DFT results

[GGA-PBEsol] Sb-doped Σ5 (210)[001] symmetric tilt grain boundary of bcc Mo, one solute atom per 0.89 nm² (remark: only its sign in r2SCAN was checked against measurements): Rice-Wang change in the work of separation per solute atom (negative if embrittling) (solute at its most stable site on either fracture surface) = -2.71 eV